Formula  Symmetry  Functional  Remark  Density of states within about 0.4 eV of the Fermi level [states/eV per atom]
Cr8Ta3V  P-4m2, #115  r2SCAN-L  -  1.100
AlCr8In  P-1, #2  SCAN  not the ground state; doubtful  0.650